First-principles data

crystal, space group, system, theory, remark, "frequency of the lowest phonon-scattering resonance, sharp or broad, determined from scattering phase shifts [THz]"
4H-SiC, P63mc, "Pb on Si's site, 4H polytype, hexagonal (h) Si site, neutral", HSE06 (partly with r²SCAN force constants) + T-matrix, "not checked against measurements; from a small supercell, whose images affect the defect strongly", 3.4